{"compound": "N on O's site in amorphous InGaZnO4", "system": "at an O site originally bonded to Ga at 1.82 Å, In at 2.10 Å, In at 2.11 Å", "method": "DD-PBE0", "remark": "a learned potential made the glass; not checked against measurements, and a related check on crystals missed; one site in one model", "reaction energy of filling the O vacancy (negative if favourable) (from ½N2, charge 0 when empty and -1 when filled, Fermi level at the conduction band minimum) [eV]": 0.37, "reaction energy of filling the O vacancy (negative if favourable) (from ½N2, charge +2 when empty and -1 when filled, Fermi level at the conduction band minimum) [eV]": -0.70}
{"compound": "N on O's site in amorphous In-Ga-Zn oxide (In:Ga:Zn = 3:2:1)", "system": "at an O site originally bonded to Ga at 1.86 Å, Ga at 1.95 Å, In at 2.15 Å", "method": "DFT-HSE06", "remark": "a learned potential made the glass; not checked against measurements, and a related check on crystals missed; one site in one model", "reaction energy of filling the O vacancy (negative if favourable) (from ½N2, charge 0 when empty and -1 when filled, Fermi level at the conduction band minimum) [eV]": -0.24, "reaction energy of filling the O vacancy (negative if favourable) (from ½N2, charge +2 when empty and -1 when filled, Fermi level at the conduction band minimum) [eV]": 0.39}